crystal, case, functional, remark, q for E_VBM ≤ E_F ≤ E_CBM in a-InGaZn4O7 [e]
indium substituting for aluminum near the interface of amorphous Al2O3 on amorphous InGaZn4O7, "z = 0.2 Å into a-InGaZn4O7 (z = 0 at interface 1), bonding neighbors: 5 O", HISS, one site in one model; shallow levels aren't counted, 0.00
a-HfO2/a-InGaZn4O7 interface with a nearby oxygen vacancy, "a-InGaZn4O7 side of interface 1, d = 0.6 Å", r²SCAN, one site in one model; shallow levels aren't counted; a nearby site is lower; a lower state of another sort isn't counted; includes a wider rearrangement of the stack; a lower structure may be missing, 2